When a Cr–Sn defect pair (Crᵢ–Sn_Si) in elemental silicon (Si) (charge +1, spin 5/2, about C2v symmetry, nucleus: Cr with 9 Si at 2.48 to 2.78 Å and 1 Sn at 2.84 Å, part of the defect and with the most spin) is calculated with HSE06 hybrid DFT (remark: transition-metal guests' couplings missed their lab check; the orbital term is left out, and may be large), the isotropic ⁵³Cr hyperfine coupling a is 17.5 MHz and the axial ⁵³Cr hyperfine coupling b (A∥ = a + 2b) is -0.04 MHz.
When Sn-site Cr (Cr_Sn) in cassiterite (tin(IV) oxide) (charge -1, spin 3/2, about D2h symmetry, nucleus: Cr with 6 O at 2.02 to 2.03 Å, part of the defect and with the most spin) is calculated with HSE06 hybrid DFT (remark: transition-metal guests' couplings missed their lab check; the orbital term is left out, and may be large), the isotropic ⁵³Cr hyperfine coupling a is 31.2 MHz and the axial ⁵³Cr hyperfine coupling b (A∥ = a + 2b) is 1.06 MHz.